Calculated properties

HSE06 predicts that Rh3PuB2 (P6/mmm) has a density of states within about 0.4 eV of the Fermi energy of 0.334 states/eV per atom, a spin polarization around the Fermi energy of 37.71 % and a highest spin magnetic moment among all atomic sites of 5.078 μB.
r²SCAN predicts that TmCsO2 (R-3m) has a density of states within about 0.4 eV of the Fermi energy of 0.714 states/eV per atom, a spin polarization around the Fermi energy of -100 % and a highest spin magnetic moment among all atomic sites of 1.923 μB.
v2-sregTM predicts that Fe2W2ScLa (Pmna) (2:2 superlattice) has a density of states within about 0.4 eV of the Fermi energy of 0.968 states/eV per atom, a spin polarization around the Fermi energy of -5.66 % and a highest spin magnetic moment among all atomic sites of 0.943 μB.
SCAN predicts that BaLu2O2 (I4/mmm) has a density of states within about 0.4 eV of the Fermi energy of 0.457 states/eV per atom.
optB88-vdW predicts that LaWN2 (P4/mmm) has a density of states within about 0.4 eV of the Fermi energy of 0.324 states/eV per atom.
WC predicts that YLu (P-6m2) (3 + 3 superlattice) has a density of states within about 0.4 eV of the Fermi energy of 1.635 states/eV per atom.
r2SCAN+SOC gives NbTaHf2Si2 (Pma2) (2:2 superlattice) a density of states within about 0.4 eV of the Fermi energy of 0.503 states/eV per atom.
HISS gives RuTa5 (Cmmm) a density of states within about 0.4 eV of the Fermi energy of 0.617 states/eV per atom.